First-principles data

With r²SCAN+U, we obtain for CaMn2HfO6 [R3] a Mn 3d electron count per atom (filled states) of 5.0, a barycentre of the filled part of the Mn 3d band referenced to the valence band edge Ev of -3.93 eV, a Hf 5d electron count per atom (filled states) of 1.7, a barycentre of the filled part of the Hf 5d band referenced to the valence band edge Ev of -4.67 eV, an O 2p electron count per atom (filled states) of 5.1 and a barycentre of the filled part of the O 2p band referenced to the valence band edge Ev of -3.75 eV. With r²SCAN+rVV10, we obtain for C9H14Br4 [P-1] a C 2p electron count per atom (filled states) of 3.2, a H 1s electron count per atom (filled states) of 0.7, a barycentre of the filled part of the H 1s band referenced to the valence band edge Ev of -4.16 eV, a Br 4p electron count per atom (filled states) of 5.1 and a barycentre of the filled part of the Br 4p band referenced to the valence band edge Ev of -1.38 eV.